First-principles data

freestanding Hf0.5Zr0.5O2 membrane with (100) faces and 12 cation layers, derived from the tetragonal P42/nmc polymorph, indexed on a 3.6 × 3.6 × 5.2 Å cell, Hf and Zr in alternate planes, bare / one-shot HSE06 on r2SCAN+rVV10 orbitals and geometries (remark: not checked against measurements; it may have no barrier to the lower form; only metastable; the k-mesh can miss a band edge) / EA (bulk band edge, higher-vacuum-level surface): 1.74 eV / depth of the bulk conduction band minimum below vacuum on the lower-vacuum-level side: 0.90 eV
free-standing (111) slab of nonpolar orthorhombic (Pbcn) HfO2 with 2 cation layers, indexed on a 4.9 × 5.7 × 5.2 Å cell, bare / r2SCAN+rVV10 (remark: not checked against measurements; the k-mesh can miss a band edge) / EA (bulk band edge, mean of both faces): 2.08 eV
m-ZrO2 (001) slab in vacuum (P21/c, 6 cation layers), with 2 HCl taken up on each face per 27 Å² cell / HSE06 on r2SCAN+rVV10 geometries (remark: not checked against measurements; sensitive to the arrangement of H; the k-mesh can miss a band edge) / EA (bulk band edge, mean of both faces): 4.51 eV
6-cation-layer rutile (P42/mnm) TiO2(100) slab in vacuum, at -2% biaxial strain, bare / r2SCAN+rVV10 (remark: not checked against measurements; the k-mesh can miss a band edge) / EA (bulk band edge, mean of both faces): 5.54 eV
freestanding corundum-type Ga2O3 (α phase, R-3c) nanosheet with (0001) faces and a thickness of 6 cation layers, indexed on a 5.0 × 5.0 × 13.4 Å cell, with 1 H2O taken up on each face per 22 Å² cell / r2SCAN+rVV10 (remark: not checked against measurements; sensitive to the arrangement of H; the k-mesh can miss a band edge) / EA (bulk band edge, mean of both faces): 4.50 eV
a free-standing (101) film of 6 cation layers cut from rutile (P42/mnm) GeO2, 2×1 cell, with 2 H2O taken up on each face per 46 Å² cell / r2SCAN+rVV10 (remark: not checked against measurements; sensitive to the arrangement of H; the k-mesh can miss a band edge) / EA (bulk band edge, mean of both faces): 4.82 eV